Computed values

crystal  symmetry  theory  modulus of rigidity [GPa]  E-modulus [GPa]
Ti4Rh3  R-3  r²SCAN  36  102
monoclinic CrO₄V  C2/m  r²SCAN+U  74  193
rhombohedral MoRe₂Ti  R3m  r²SCAN  141  364
trigonal Cl₂MoTe₂V  P3m1  r²SCAN+rVV10  18  45
tetragonal CaCeN₂  I4₁/amd  r²SCAN  68  173
tetragonal AgHfLi₂Pd₂  P4/mmm  r²SCAN  34.5  91.9
tetragonal PdPtZn₂  P4/mmm  r²SCAN  68  181
monoclinic Cu₂HfO₁₁Ta₂W  C2/c  r²SCAN+U  62  168